The reaction O-Si(OEt)3* + H2O → O-Si(OH)(OEt)2* + EtOH (co-reactant's ligand exchange; following O-H* + Si(OEt)4 → O-Si(OEt)3* + EtOH; the grafted Si is bonded to one O of the surface) on amorphous InGaZnO4 with 6.9 OH groups per square nanometer (1.16 nm² surface cell) was studied in r2SCAN+rVV10 (remark: one patch of a glass that a learned potential made), where its ΔE_ZPE of the intrinsic activation barrier (adsorbed state → TS) equals -0.09 eV, its zero-point vibrational contribution to the energy of the activated complex, relative to the separated reactants equals 0.03 eV, its ZPE shift of the initial-state adsorption energy (before reaction) equals 0.12 eV and its zero-point energy correction to the reaction energy from the separated reactants to the separated products equals 0.04 eV. Within scalar-relativistic MP2, an isolated Zn⁰–La⁰ atom pair (zero of energy at infinitely separated atoms, lowest electronic state obtained) (remark: not checked against measurements) is found to have an interaction energy at a separation of 0.9 Å of 277.3 eV, an interaction energy at a separation of 1 Å of 172.2 eV, an interaction energy at a separation of 1.1 Å of 111.0 eV, an interaction energy at a separation of 1.2 Å of 73.45 eV, an interaction energy at a separation of 1.3 Å of 49.35 eV and an interaction energy at a separation of 1.4 Å of 33.41 eV.